Calculated properties

We ran LDA on ZnAgCd<sub>2</sub> (Pm) (remark: doubtful) and found that its avg. Fermi velocity v<sub>F</sub> is 11.20 10⁵ m/s. We ran HSE06 on PtCaAs (P-6m2) (remark: doubtful) and found that its avg. Fermi velocity v<sub>F</sub> is 7.903 10⁵ m/s. When InIr<sub>3</sub> (Pm-3m) (on the lattice of Pt3In) is calculated with r²SCAN (remark: doubtful), the avg. Fermi velocity v<sub>F</sub> is 3.175 10⁵ m/s. When AlTa (Cmcm) is calculated with PBEsol (remark: doubtful), the avg. Fermi velocity v<sub>F</sub> is 4.893 10⁵ m/s.